DFT results

We ran mBEEF on LiLaRhSb [F-43m] and found that its formation energy is -0.92 eV/atom.
We ran LDA on ordered Ta0.5Nb0.5Ni [P4/mmm] and found that its formation energy is -0.19 eV/atom.